We ran r2SCAN0 on VIn7Se8 [Cm] (far pair) (remark: doubtful: it includes the strain energy of another functional's geometry) and found that its interaction energy of the pair (negative for attraction) is -0.046 eV.

We ran HSEsol on Yb9Si13Ge2 [Cm] (middle pair) (remark: doubtful: it includes the strain energy of another functional's geometry) and found that its interaction energy of the pair (negative for attraction) is -0.008 eV.

When Zn10S2TeSe7 [P1] (far pair) is calculated with r2SCAN+SOC (remark: doubtful: it includes the strain energy of another functional's geometry), the interaction energy of the pair (negative for attraction) is -0.035 eV.

When Co6Al5CdSi3 [C2/m] (close pair) is calculated with BLYP (remark: doubtful: it includes the strain energy of another functional's geometry), the interaction energy of the pair (negative for attraction) is -0.271 eV.

When Ga9Al16Pb2P18As9 [Imm2] (middle pair) is calculated with DFT-r2SCAN (remark: doubtful: the cell, or its vacuum, may be too small for this result), the interaction energy of the pair (negative for attraction) is -0.143 eV.

When InGa5AlSb7 [P1] (middle pair) is calculated with DFT-r2SCAN, the interaction energy of the pair (negative for attraction) is -0.048 eV.

When Ca3Zr3Te3S2O16 [P1] (close pair) is calculated with DFT-PBEsol, the interaction energy of the pair (negative for attraction) is 0.229 eV.

When Y3Ta6ON11 [Cm] (far pair) is calculated with DFT-r2SCAN (remark: doubtful: the reference from which the result counts may be unsound), the interaction energy of the pair (negative for attraction) is 1.131 eV.